DFT results

## fergusonite LuNbO4 (C2/c)
r²SCAN results
optical dielectric constant calculated with r2SCAN: 4.61

## ThNi3Pt2 (Cmmm, orthorhombic)
r²SCAN results
site magnetic moment (max.): 0.54 Bohr magnetons
μ_0M: 0.16 T
abs((N_↑ − N_↓)/(N_↑ + N_↓)) at E_F: 44 %
energy of the lowest non-ferromagnetic order relative to the ferromagnetic state: 16.1 meV per magnetic atom

## Cs2KAs (P63/mmc, hexagonal)
PBE results
formation enthalpy: -0.3 eV/atom

## TiBe3 (R-3m)
r²SCAN results
G: 119 GPa
elastic modulus: 274 GPa

## kieserite-type CoSeO4·H2O
r2SCAN+U results
crystal density: 3.80 g/cm^3
energy above the convex hull of competing phases: -27 meV atom⁻¹

## URuSi (Pnma)
r²SCAN results
magnetic moment per atom: 0.0 μB per atom

## SnO (tin(II) oxide) (R-3, rhombohedral)
optB86b-vdW results
crystal density: 5.15 g/cm^3
energy above the convex hull of competing phases: 77 meV atom⁻¹
experiment: SnO (tetragonal, P4/nmm): density = 6.446 g/cm³ (273 K)

## W2RhB2 (Cmmm, orthorhombic)
r²SCAN results
crystal density: 14.64 g/cm^3
energy above the convex hull of competing phases: 111 meV atom⁻¹
cohesive energy E_c: 7.01 eV/atom
electronic DOS g(E_F): 0.58 per eV per atom

## ScBe2CN (C2/m, monoclinic)
r²SCAN results
magnetic moment per atom: 0.0 μB per atom

## CuZnMnO4 (Imma)
r2SCAN+U results
site magnetic moment (max.): 2.67 Bohr magnetons
μ_0M: 0.32 T
energy of the lowest non-ferromagnetic order relative to the ferromagnetic state: -53 meV per magnetic atom

## TlCl (thallium monochloride) (Immm, orthorhombic)
r2SCAN+rVV10 results
theoretical minimum vertical gap between the valence and conduction bands: 2.43 eV
experiment: TlCl (Pm-3m): smallest direct gap = 3.42 eV

## AgSO4 (C2/c)
r²SCAN results
remark: the crystal is unstable
reaction energy for O2 evolution: -0.55 eV per molecule